## unsupported (001) nanosheet comprising 6 cationic layers of orthorhombic Pca21-Hf₀.₅Zr₀.₅O₂, polar c axis, alternating Hf and Zr planes, 1 HCl adsorbed on each surface per 26 Å² cell, surfaces labeled by the as-cut polarization
HSE06 on r2SCAN+rVV10 geometries results
remark: not checked against measurements
E_rel of the parent crystal (reference: bulk monoclinic P21/c): 67.1 meV per cation

## unsupported (101) nanosheet comprising 8 cationic layers of orthorhombic Pca21-ZrO₂, polar c axis, coverage of 3 NH₃ per 37 Å² on each face
r2SCAN+rVV10 results
remark: not checked against measurements
E_rel of the parent crystal (reference: bulk monoclinic P21/c): 34.8 meV per cation